[r2SCAN+rVV10] TlLuS2 (P63/mmc): Vzz(S) = 1.11 ×10²¹ V/m², EFG asymmetry parameter η at the S site = 0.00, S NQCC (absolute value) = 1.87 MHz, maximum sulfur nuclear quadrupole resonance (NQR) frequency = 0.934 MHz
[DFT (r2SCAN)] KBiF6 (Ia-3): G = 7.8 GPa, elastic modulus = 20.4 GPa, Poisson's ratio ν = 0.31, density = 4.38 g/cm³, bulk modulus under hydrostatic loading = 17.8 GPa, universal anisotropy index A^U = 1.3
[r2SCAN+U] KSr2PuO5 (Immm): Vzz(K) = 2.34 ×10²¹ V/m², EFG asymmetry parameter η at the K site = 0.15, K NQCC (absolute value) = 3.41 MHz, maximum potassium nuclear quadrupole resonance (NQR) frequency = 1.71 MHz, Vzz(Sr) = 6.12 ×10²¹ V/m², EFG asymmetry parameter η at the Sr site = 0.55
[DFT (r2SCAN)] Pd8CuP2 (C2/m): average volume per atom = 15 Å3/atom
[r2SCAN+rVV10] C20H20N2NiO10 (P-1): magnetic polarization J = 0.049 T
[DFT (r2SCAN)] La4Zn3Si (P4/mmm): ε2^inter(3 eV) = 11, ε2^inter(5 eV) = 5.5
[r2SCAN+rVV10 shifted to the HSE06 gap] Sr3SbBr3 (Pm-3m): linear absorption coefficient (direct transitions, 589 nm) = 0.00 per μm, η_max of an ideal 0.5 μm thick solar cell (direct transitions only) = 17.4 %
[DFT (r2SCAN)] Sr2Mg6RhIr (Fm-3m): formation energy from the elements = -0.3 eV atom⁻¹
[DFT (r2SCAN)] CaAu2In5 (Immm): ε2^inter(0.5 eV) = 65, ε2^inter(0.75 eV) = 72, ε2^inter(1 eV) = 44, ε2^inter(1.25 eV) = 52, ε2^inter(1.5 eV) = 48, ε2^inter(2 eV) = 28
[hybrid DFT (HSE06)] K3NaU2Te6 (C2/m): calculated smallest direct band-gap energy Eg,dir = 1.90 eV
[r2SCAN+rVV10] CsCu2TaSe4 (Ama2): ⟨V_Bader⟩(Cs) = 37.7 Å^3, ⟨V_Bader⟩(Cu) = 14.7 Å^3, ⟨V_Bader⟩(Ta) = 15.0 Å^3, ⟨V_Bader⟩(Se) = 33.7 Å^3
[hybrid DFT (HSE06)] Cs6H3Br2Cl (C2/m): calculated band gap = 4.1 eV
[DFT (r2SCAN)] NbCo4Cu (F-43m): Nb magnetic moment = -0.56 μB, Co magnetic moment = 1.72 μB, Cu magnetic moment = -0.05 μB
[DFT (r2SCAN)] CoAu5 (P4/mmm): magnitude of the spin contribution to the cobalt magnetic moment in the presence of SOC = 2.16 μB
[r2SCAN shifted to the HSE06 gap] La4Ti5Te3O24 (P1): refractive index extrapolated to infinite wavelength = 2.09, clamped-ion dielectric permittivity ε(∞) = 4.37, real part of the complex refractive index at 589 nm = 2.15, long-wavelength refractive-index anisotropy = 0.115, 589 nm birefringence = 0.136, Abbe coefficient = 23
[r2SCAN+rVV10] NiV2Se4S2 (C2/m): average volume per atom = 19 Å3/atom